formula, space group, system, method, result
YNbInC, "P63mc, No. 186", lattice parameters set to ScNbInC values, GGA-PBE, average DOS within approximately ±0.2 eV of the Fermi level 0.426 states/eV per atom
NiAl5, "C2/m, No. 12", under uniaxial strain of -4.5% in the [100] direction, r²SCAN, mean atomic volume 14.3 A^3/atom
Mn2FeNi, "P2/m, No. 10", "(001) biaxial strain, ε = -1.6%", CHGNet 0.3.0 (machine-learned potential), mean atomic volume 10.5 A^3/atom
Zr3Hf3N8, Imm2, -, GGA-PBE, computed band-gap energy 0.75 eV
ordered Ge0.5Si0.5O2, "I41md, No. 109", under uniaxial strain of +0.75% in the [001] direction, GGA-PBEsol, computed band-gap energy 2.92 eV
LiPtAgGa, "F-43m, No. 216", -, GGA-PBE, mean atomic volume 15.5 A^3/atom
YSc2InN4, "I4/mmm, No. 139", under uniaxial strain of -1.5% in the [110] direction, PET-MAD-S 1.6 (machine-learned potential), mean atomic volume 12.5 A^3/atom
ordered Ga0.6Al0.4As0.2Sb0.8, "Imm2, No. 44", -, GGA-PBEsol, computed band-gap energy 0.41 eV
ordered Hg0.125Zn0.875Te, "Pm, No. 6", "(010) biaxial strain, ε = -1.5%", r²SCAN, conduction-band effective mass 0.10 m_e
WNbSe2Te2, "P3m1, No. 156", -, rev-vdW-DF2, average DOS within approximately ±0.2 eV of the Fermi level 0.573 states/eV per atom
Pb2MgMoO6, "I4/m, No. 87", -, GGA-PBE, computed band-gap energy 1.52 eV
Li2Zn3Te4, "P-43m, No. 215", "(111) biaxial strain, ε = -0.8%", PET-MAD-S 1.6 (machine-learned potential), "strain energy 0.647 meV/atom; average in-plane normal stress (+ tensile, − compressive) -0.529 GPa"